Computed values

monoclinic HfO2 (P21/c), Al on Hf's site next to Sc on Hf's site by HSE (remark: the host may rearrange around Al_Hf–Sc_Hf(0)) → binding energy of the complex (energy cost of separating the pair) for (Al_Hf-Sc_Hf)^{0} from Al_Hf^{0} + Sc_Hf^{0} 1.64 eV